Simulation summary

La5As4Bi in I4/mmm by DFT (r2SCAN) => lattice parameter a 4.456 angstrom, cell length c 31.41 angstrom, density 6.407 g/cm³, average nearest-neighbor distance 3.082 angstrom
tetragonal ordered Mg0.4Hg0.6S0.8Se0.2 in I-4m2 by DFT (PBEsol) => ΔE_f -0.63 eV atom⁻¹
monoclinic NbWGe2Si2 in C2/m, (001) plane strained biaxially by +1.6%, remaining dimensions unchanged by DFT (LDA) => calculated band-gap energy 0.00 eV
rhombohedral BiZnPTe in R-3m, under biaxial strain of -1% in the (0001) plane by PET-OMat-S+D3(BJ) (machine-learned potential) => atomic volume 24.7 Å³/atom
ZrTiFe2Ir2In2 in P-4m2 by PET-OMat-S (machine-learned potential) => B_0 159 GPa
KAuCdTe2 in P2/c by DFT (r2SCAN) => density 5.732 g/cm³, average nearest-neighbor distance 2.830 angstrom, lattice parameter a 7.529 angstrom, unit cell dimension b 6.170 angstrom, cell length c 7.795 angstrom, β (conventional cell) 105.0 deg
monoclinic Zr4PbSiN2 in P2/m, fixed Ti4PbSiN2 cell by DFT (PBEsol) => Debye temperature Θ_D from the average sound velocity 380.6 K
orthorhombic Pb3Hg2S4Te in Imm2 by revPBE0 => calculated band-gap energy 2.06 eV